Calculated properties

Ni4ReSc (F-43m) by HSE03 => mean atomic volume 12.8 Å3/atom
La2Hf2O7 (C2/m) by HSE06 => theoretical band-gap energy 5.63 eV [experiment: La2Hf2O7 (amorphous): optical gap 5.45 eV (film, indirect, annealed at 900 C, transmittance Tauc plot)]
CrTi5 (Cmmm) by PET-OMat-S (machine-learned potential) => bulk modulus B 109 GPa
Au3HgTa4Zr4 (I4mm) by PBEsol => ΔH_f -0.28 eV atom⁻¹